| crystal | system | method | remark | minimum Mo–Al separation [angstrom] | minimum Mo–Cu separation [angstrom] | segregation-induced normal expansion of the grain boundary, relative to the undecorated boundary [angstrom] |
|---|---|---|---|---|---|---|
| Mo substituting for Cu at the (112)[1-10] symmetric tilt grain boundary in θ-CuAl2 | 1.21 solute atoms per nm² | r2SCAN | may include another fault beside the boundary; a lower structure may exist | 2.55 | 2.67 | 0.05 |